LiAuP2 (Cc), neutral Au vacancy, 32-atom cell by hybrid DFT (HSE06) => calculated widest band gap in the vicinity of the Fermi level 0.547 eV, calculated E_LUMO − E_HOMO 0.000 eV
cubic Co₄TaZr (F4̄3m, No. 216) by GAM => electronic density of states near the Fermi level (within about 0.4 eV) 1.548 states/eV per atom, spin polarisation of the electronic states near the Fermi level -27.82 %, maximum atom-resolved spin moment 1.331 μB
trigonal GeSi₄Sn (P3̄m1, No. 164), Ga(Sn) center, 1 in 6 by DFT-PBEsol => substitution energy E_sub -0.50 eV
B19 PdTi (Pmma, No. 51), Pt(Pd) center, 1 in 16 by DFT-PBEsol => electronic density of states near the Fermi level (within about 0.4 eV) 1.161 states/eV per atom
monoclinic C₆Nb₃V₂W (Pm, No. 6), Ta(Nb) center (site 3 of 3), 1 in 6 by r²SCAN+SOC => electronic density of states near the Fermi level (within about 0.4 eV) 0.417 states/eV per atom
monoclinic BaO₃Pd (C2/m, No. 12), (010) surface plane, 8.4 Å film by hybrid DFT (HSE06) => mean nearest-neighbour distance 2.112 Å, height difference between the highest and lowest nuclei in the film 8.080 Å, minimum nearest-neighbour distance 1.955 Å
tetragonal PbTiO3 (P4mm), Li substituting for Ti, 1 in 6 by r²SCAN+SOC => substitution energy E_sub 8.30 eV
monoclinic Cd₄Mg₂S₄SeTe (Cm, No. 8) by PET-OMAD-S (machine-learned potential) => formation enthalpy -0.78 eV atom⁻¹
TiNbMo (P3m1) by r²SCAN+rVV10 => electronic density of states near the Fermi level (within about 0.4 eV) 1.067 states/eV per atom
Hf3Al2, (100) film, about 11 Å thick by BEEF-vdW => electronic density of states near the Fermi level (within about 0.2 eV) 1.113 states/eV per atom
trigonal BaO₆RhTa (P312, No. 149), (112̄0) surface plane, 10.5 Å film by DFT-PBEsol (remark: doubtful) => E_vac − E_CBM 5.76 eV
tetragonal Ga₃Rh₂Ru (P4/mmm, No. 123), (101) surface plane, 8.5 Å film by HISS => calculated bandgap energy 0.00 eV
tetragonal bismuth oxytelluride (Bi₂O₂Te) (I4/mmm, No. 139), Y(Bi) center, 1 in 10 by MACE-MPA-0 (machine-learned potential) => substitution energy E_sub -4.94 eV
tetragonal CoPdPt₄ (P4/mmm, No. 123) by DFT-PBEsol => electronic density of states near the Fermi level (within about 0.4 eV) 1.357 states/eV per atom, spin polarisation of the electronic states near the Fermi level -12.36 %, maximum atom-resolved spin moment 1.971 μB
orthorhombic AgInSSe (I2₁2₁2₁, No. 24) by DFT (r2SCAN) => a-axis length 5.932 Å, b-axis length 6.097 Å, lattice constant c 11.60 Å
MgScIr4Ga2 (P4/mmm), Sn substituting for Ga (site 2 of 2), 25% Sn by DFT (r2SCAN) => electronic density of states near the Fermi level (within about 0.4 eV) 0.147 states/eV per atom
CaAg3Ga3 (P21/m), (010) surface, 8.7 Å film by DFT (r2SCAN) (remark: doubtful) => electronic density of states near the Fermi level (within about 0.2 eV) 0.399 states/eV per atom
orthorhombic Pd₅Ti₃ (Ibam, No. 72), neutral Vac(Ti) center (next to 10 Pd and 2 Ti), 32-atom cell, Pd-rich by DFT (r2SCAN) => formation enthalpy 0.77 eV
ZnSiP2 (C2) by hybrid DFT (HSE06) => calculated bandgap energy 1.46 eV [experiment: ZnSiP2 (chalcopyrite, I-42d): band gap = 2.1 eV]
Ru2CuAl (P4/mmm) by DFT (r2SCAN) => volume per atom 12.9 Å3/atom
Ta2MoVS8 (Pmm2), Cl substituting for S (next to 2 Ta and 1 V), 12.5% Cl by rVV10 => electronic density of states near the Fermi level (within about 0.4 eV) 0.493 states/eV per atom, net magnetic moment of the simulation cell (spin only) 0.000 μB, maximum atom-resolved spin moment 0.000 μB
orthorhombic Br₅ClHf₂K₂ (Amm2, No. 38) by DFT-PBEsol (remark: doubtful: the cell and its end members may not have kept one structure) => enthalpy of mixing ΔH_mix from the P63/mmc end members KHfCl₃ and KHfBr₃ 0.211 meV/atom
trigonal S₃Zr₂ (P3̄1c, No. 163), neutral Vac(Zr) center (site 3 of 3), 40-atom cell by DFT (r2SCAN) => mean radial displacement of the defect's first coordination shell (positive outward) 0.034 Å, maximum host-atom displacement 0.222 Å
tetragonal Al₈Cr (I4/mmm, No. 139), neutral Vac(Al) center (next to 10 Al and 2 Cr), 27-atom cell by PBEsol+DMFT => largest long-lived d-shell local moment in the paramagnetic state 2.819 μB, highest instantaneous on-site magnetic moment of the d electrons 3.237 μB
tetragonal NiO₂Rb₃ (P4₂/mnm, No. 136) by hybrid DFT (HSE06) => calculated bandgap energy 2.36 eV
rhombohedral Au₄InMgSc₂ (R3̄m, No. 166) by hybrid DFT (HSE06) => electronic density of states near the Fermi level (within about 0.2 eV) 0.377 states/eV per atom
hexagonal Ge₃Y₂Zn₆ (P6̄2m, No. 189), (101̄0) surface plane, 12.9 Å film by SG4 => workfunction 3.69 eV
AlC₂Zr₃ MAX phase (P6₃/mmc, No. 194), Si(C) center, 1 in 16 by HSE12s => electronic density of states near the Fermi level (within about 0.4 eV) 0.231 states/eV per atom
rhombohedral B₂BaGeO₆ (R3̄, No. 148), Al(Ge) center, 1 in 7 by DFT (r2SCAN) => a-axis length 4.876 Å, lattice constant c 17.05 Å, doped-site bond distance d_avg, averaged over the 6 nearest neighbours 1.889 Å, relative variation of the volume per atom -0.269 %
trigonal Hg₃S₂Se₄Zn₃ (P3m1, No. 156), neutral Hg(Zn) center (site 3 of 3), 48-atom cell, from the pure elements by WC (remark: doubtful: it includes the strain energy of another functional's geometry) => formation enthalpy 0.61 eV
ordered chalcopyrite zinc tin phosphide, Bi(P) center, 25% Bi by hybrid DFT (HSE06) => a-axis length 5.868 Å, lattice constant c 11.73 Å, doped-site bond distance d_avg, averaged over the 4 nearest neighbours 2.762 Å, relative variation of the volume per atom 10.95 %
cubic FeIrV₆ (Pm3̄, No. 200) by PET-OMat-S (machine-learned potential) => isotropic shear modulus μ (Hill approximation) 101.9 GPa, Young's modulus E in the Hill approximation 264.9 GPa, elastic modulus C11 400.5 GPa, elastic modulus C12 130.6 GPa, elastic modulus C44 84.34 GPa, isotropic Poisson ratio (VRH) 0.300